Within r2SCAN, V6MnSn (Pm-3) is found to have a volume of 14 Å³/atom.
Within HSE06, monoclinic calcium copper cobalt fluoride (CaCuCoF₇) (C2/c) is found to have a volume of 14 Å³/atom.
Within LDA, InGaTe2 (I4/mcm) is found to have a volume of 27 Å³/atom.
rhombohedral bismuth indium telluride (BiIn₃Te₆) (R3m) was studied in r2SCAN+rVV10, where its volume equals 35 Å³/atom.
Within r2SCAN, trigonal cesium bismuth molybdenum selenide (CsBiMoSe₅) (P3) is found to have a volume of 42 Å³/atom.
Within r2SCAN+rVV10, monoclinic CrZr₂AsSe₄ (C2/m) is found to have a volume of 23 Å³/atom.
Within r2SCAN, monoclinic manganese zirconium nitride (MnZr₃N₅) (Cm) is found to have a volume of 13 Å³/atom.
Lu2VO5 (P212121) was studied in r2SCAN+U, where its volume equals 12 Å³/atom.